DFT results

When tetragonal Tl2TeCl4Br2 in I4/mmm, #139 is calculated with DFT (LDA), the formation energy is -1.0 eV/atom.

We ran DFT-PBEsol on Co13Fe3 in Amm2 (remark: doubtful) and found that its density of states within about 0.4 eV of the Fermi level is 1.136 states/eV per atom, its spin polarisation near the Fermi level is -44.63 % and its largest spin moment on one atom is 2.524 μB.

When Ni3Se4 in Fd-3m (+1.5% biaxial strain in the (001) plane) is calculated with HSE12s, the density of states within about 0.4 eV of the Fermi level is 0.432 states/eV per atom, the energy relative to the unstrained cell is 3.517 meV/atom and the mean in-plane stress, positive in tension is 2.236 GPa.

We ran r2SCAN+rVV10 on MoRu2 in C2/m (+2% uniaxial strain along [100]) and found that its density of states within about 0.2 eV of the Fermi level is 0.794 states/eV per atom.

When In in I4/mmm is calculated with DFT-PBEsol, the density of states within about 0.2 eV of the Fermi level is 0.432 states/eV per atom and the mean Fermi velocity is 15.31 10⁵ m/s.

We ran DFT-PBEsol on trigonal Rb3ClBr2 in P-3m1, #164 and found that its lowest optical phonon at the zone centre (negative if imaginary) is 47.17 cm⁻¹, its mean electronic relative permittivity is 2.529, its long-wavelength refractive index (mean over directions) is 1.590 and its birefringence (extraordinary less ordinary index) is -0.001.

We ran DFT-r2SCAN on monoclinic LaCrO4 in C2/c, #15 (on the lattice of LaMoO4) and found that its mean distance to the nearest neighbour is 1.842 Å and its mean distance from the Cr site to its 4 nearest neighbours is 1.722 Å.

When hexagonal Ni7AuIn4 in P-6m2, #187 is calculated with PBEsol+SOC, the density of states within about 0.4 eV of the Fermi level is 0.767 states/eV per atom.

When rhombohedral SnPAs2 in R3m, #160 is calculated with r2SCAN+rVV10, the bulk modulus is 36 GPa.

We ran DFT-r2SCAN on orthorhombic ZrNbFe2P2 in Pmn21, #31 (+3% shear strain between [001] and [010]) and found that its energy relative to the unstrained cell is 5.631 meV/atom and its shear stress is 4.524 GPa.

We ran B3LYP on triclinic SnAu2Br8 in P-1, #2 and found that its calculated band gap is 0.8 eV.

We ran HSE12s on Li5RuO4 in C2/m and found that its calculated band gap is 3.2 eV.